Calculations on Au on Si's site next to interstitial H in diamond cubic Si in Fd-3m (charge 0, Cs symmetry, local vibrational mode: the highest of 2, mainly a stretch of Au-H) with HSE06 at r²SCAN's lattice (remark: the ground state's spin is unsure) yield a harmonic vibrational frequency (64-site supercell, single k-point) of 1564 1/cm.